Calculated properties

Task: estimate the ωB97M-V (PySCF) result for the insertion of Sb(NH2) into H3Si-SiH3.
Answer: insertion barrier relative to separated reactants 0.06 kJ/mol

Q: What does CCSD(T) (Psi4, basis: cc-pV(T+d)Z) give for BCl insertion into H3Si-SiH2CH3?
A: The insertion barrier relative to separated reactants is 62.80 kJ/mol.

Q: What does CCSD(T) (PySCF, basis: cc-pV(T+d)Z) give for GeH2 insertion into H3Si-SiH3?
A: The insertion barrier relative to separated reactants is 19.55 kJ/mol.

Q: What does CCSD(T) (PySCF, basis: cc-pV(T+d)Z) give for CF2 insertion into H3Si-NH2?
A: The insertion barrier relative to separated reactants is 19.61 kJ/mol.

Task: estimate the CCSD(T) at the basis limit result for AlH insertion into H3C-SiH3.
Answer: insertion barrier relative to separated reactants 127.79 kJ/mol, ΔE_r -114.70 kJ/mol and singlet–triplet separation of the inserting reagent 186.93 kJ/mol

Task: estimate the CCSD(T) at the basis limit result for GeH2 insertion into H3Si-SiH2F.
Answer: insertion barrier relative to separated reactants -6.53 kJ/mol, ΔE_r -184.29 kJ/mol and singlet–triplet separation of the inserting reagent 112.28 kJ/mol

Task: estimate the CCSD(T) at the basis limit result for the insertion of SiHF into H3CH2Si-PH2.
Answer: insertion barrier relative to separated reactants 6.82 kJ/mol and ΔE_r -186.29 kJ/mol

Q: What does MP2 (PySCF, basis: jun-cc-pV(Q+d)Z) give for the insertion of BCl into H3Si-SiH3?
A: The insertion barrier relative to separated reactants is 51.61 kJ/mol.

Q: What does CCSD(T) at the basis limit give for the insertion of BF into H3Si-SiH3?
A: The insertion barrier relative to separated reactants is 117.33 kJ/mol, the ΔE_r is -134.40 kJ/mol and the singlet–triplet separation of the inserting reagent is 352.78 kJ/mol.

Task: estimate the ωB97M-V (Psi4, def2-TZVPD) result for the σ-bond insertion of AlH into ClH2Si–Cl.
Answer: insertion barrier relative to separated reactants 27.59 kJ/mol

Task: estimate the CCSD(T) (Psi4, basis: cc-pV(T+d)Z) result for the σ-bond insertion of CF2 into H3Si–Cl.
Answer: insertion barrier relative to separated reactants 58.38 kJ/mol

Task: estimate the ωB97M-V (Psi4) result for the insertion of GeH2 into H3C-SnH3.
Answer: insertion barrier relative to separated reactants 40.33 kJ/mol